{"compound": "SrLa2O4", "space_group": "Fd-3m", "system": "(100) surface", "method": "r²SCAN", "remark": "may be polar", "surface energy [J/m²]": 1.12}
{"compound": "RuIn32As7P24", "space_group": "P1", "system": "(10-1) surface", "method": "r²SCAN", "surface energy [J/m²]": 0.65}
{"compound": "orthorhombic Ti3NbC4(010)", "space_group": "Cmmm", "method": "r²SCAN", "surface energy [J/m²]": 1.68}
{"compound": "lithiotantite (LiTa3O8)", "system": "(001) facet", "method": "r²SCAN", "surface energy [J/m²]": 0.95}
{"compound": "Th3Pd5-type Er3Si5(11-20)", "method": "r²SCAN", "surface energy [J/m²]": 1.09}
{"compound": "rhombohedral Ca3GeN3(2-1-13)", "space_group": "R-3", "method": "r²SCAN", "surface energy [J/m²]": 1.12}
{"compound": "monoclinic Cu(CO)(HSO4)", "space_group": "P21/c", "system": "(100) facet", "method": "r²SCAN+rVV10", "surface energy [J/m²]": 0.11}
{"compound": "triclinic SbPO2F6(011)", "space_group": "P-1", "method": "r²SCAN+rVV10", "surface energy [J/m²]": 0.15}
{"compound": "cubic ordered In0.75Ga0.25P(331)", "space_group": "P-43m", "method": "r²SCAN+rVV10", "remark": "may be polar", "surface energy [J/m²]": 1.07}
{"compound": "tetragonal Cr3GeN(100)", "space_group": "P-421m", "method": "GGA-PBEsol", "surface energy [J/m²]": 2.37}
{"compound": "tetragonal HfTi4N4(001)", "space_group": "I4/m", "method": "r²SCAN", "surface energy [J/m²]": 1.59}
{"compound": "cubic Y3InC(310)", "space_group": "Pm-3m", "method": "r²SCAN", "surface energy [J/m²]": 1.52}
{"compound": "tetragonal Zr3S(141)", "space_group": "P42/n", "method": "r²SCAN+rVV10", "surface energy [J/m²]": 1.80}
{"compound": "tetragonal Ag7AuTa4Nb4O24(101)", "space_group": "I4mm", "method": "r²SCAN", "surface energy [J/m²]": 0.97}
{"compound": "PrP", "space_group": "Fm-3m", "system": "(100) surface", "method": "r²SCAN+rVV10", "surface energy [J/m²]": 0.88}
{"compound": "orthorhombic Ca2Al2Sn2O9(104)", "space_group": "Pbcn", "method": "r²SCAN", "surface energy [J/m²]": 1.53}